First-principles data

ordered HgGe$_{0.5}$Si$_{0.5}$As$_{2}$ [No. 82], +2% [001] uniaxial strain, lateral dimensions fixed | SOGGA | energy relative to the unstrained cell 2.471 meV/atom | uniaxial stress, positive in tension 1.699 GPa
AgIrTe$_{4}$ [No. 10], P = 1 GPa | HSE | density of states within about 0.2 eV of the Fermi level 0.204 states/eV per atom